Simulation summary

formula	symmetry	functional	result
V2NbB2C	P-3m1	DFT (PBE)	density 6.112 g/cm³; mean distance to the nearest neighbour 2.156 Å; lattice constant a 3.082 Å; lattice constant c 7.546 Å; mean distance from C to its 6 nearest neighbours 2.111 Å; mean distance from B to its 6 nearest neighbours 2.216 Å
ZnAuTi3Hf	Cm, No. 8	DFT (PBEsol)	density 9.538 g/cm³; mean distance to the nearest neighbour 2.764 Å; lattice constant a 11.23 Å; lattice constant b 3.063 Å; lattice constant c 6.141 Å; β of the conventional cell 105.5 °
Ta4NaRbO12	F-43m, No. 216	DFT (PBEsol)	density 5.931 g/cm³; mean distance to the nearest neighbour 2.112 Å; lattice constant a 10.47 Å; mean distance from Rb to its 6 nearest neighbours 3.256 Å; mean distance from Na to its 6 nearest neighbours 3.243 Å
BiGaO3	R3c, No. 161	DFT (PBE)	density 8.568 g/cm³; mean distance to the nearest neighbour 2.031 Å; lattice constant a 5.602 Å; lattice constant c 13.98 Å; mean distance from Ga to its 6 nearest neighbours 2.045 Å
Mg2SnGe5O8	Pm	DFT (PBEsol)	density 5.093 g/cm³; mean distance to the nearest neighbour 1.968 Å; lattice constant a 4.250 Å; lattice constant b 3.993 Å; lattice constant c 12.79 Å; β of the conventional cell 98.49 °
Sn3AgAu2	P-6m2, No. 187	DFT (r2SCAN)	density 10.32 g/cm³; mean distance to the nearest neighbour 2.825 Å; lattice constant a 4.362 Å; lattice constant c 16.76 Å; mean distance from Ag to its 8 nearest neighbours 2.865 Å
Al3Rh2Ir	P-3m1, No. 164	DFT (PBE)	density 9.753 g/cm³; mean distance to the nearest neighbour 2.601 Å; lattice constant a 4.251 Å; lattice constant c 5.210 Å; mean distance from Ir to its 8 nearest neighbours 2.605 Å; mean distance from Rh to its 8 nearest neighbours 2.604 Å
PtCu4Ca	P-6m2, No. 187	DFT (r2SCAN)	density 8.781 g/cm³; mean distance to the nearest neighbour 2.575 Å; lattice constant a 5.075 Å; lattice constant c 4.148 Å; mean distance from Cu to its 6 nearest neighbours 2.520 Å; mean distance from Pt to its 6 nearest neighbours 2.559 Å
Bi4S4Br3Cl	Pm	PBE+D3(BJ)	density 6.486 g/cm³; mean distance to the nearest neighbour 2.758 Å; lattice constant a 8.100 Å; lattice constant b 4.038 Å; lattice constant c 9.702 Å; β of the conventional cell 90.37 °
PtRbCsI6	F-43m, No. 216	DFT (r2SCAN)	density 5.167 g/cm³; mean distance to the nearest neighbour 3.000 Å; lattice constant a 11.47 Å; mean distance from Rb to its 12 nearest neighbours 4.060 Å; mean distance from Cs to its 12 nearest neighbours 4.060 Å
L12-ordered Au3Ag	-	DFT (PBEsol)	density 17.19 g/cm³; mean distance to the nearest neighbour 2.879 Å; lattice constant a 4.072 Å; mean distance from Ag to its 12 nearest neighbours 2.879 Å; mean distance from Au to its 12 nearest neighbours 2.879 Å
Zr2CN	P4/mmm, No. 123	DFT (PBEsol)	density 7.061 g/cm³; mean distance to the nearest neighbour 2.304 Å; mean distance from N to its 6 nearest neighbours 2.306 Å; mean distance from C to its 6 nearest neighbours 2.306 Å